Calculations on the (010) surface of BaAg2Te2 [Pnma] (4.6 Å film) with DFT-HSE06 (remark: doubtful: it includes the strain energy of another functional's geometry) yield a surface energy γ of 0.35 J/m2.
With DFT-HSE06, we obtain for an ultrathin sheet of Pt$_{3}$SSe$_{2}$Te$_{3}$ [Cm] (layer count 1) (remark: doubtful) a CBM depth below vacuum of 4.75 eV.
With HSE06+D3(BJ), we obtain for a neutral native Se interstitial in ordered PtS$_{0.2}$Se$_{1.8}$ [P3m1] (45-atom supercell) (remark: doubtful) an average DOS within approximately ±0.4 eV of the Fermi level of 0.141 states/eV per atom.
With DFT-HSE06, we obtain for SrPo (strontium polonide) [Fm$\bar{3}$m] a G$_{VRH}$ of 19.03 GPa, a Young's modulus E in the Hill approximation of 47.29 GPa, an elastic stiffness constant C$_{11}$ of 71.47 GPa, an elastic stiffness constant C$_{12}$ of 10.19 GPa, an elastic stiffness constant C$_{44}$ of 13.69 GPa and a ν$_{H}$ of 0.243.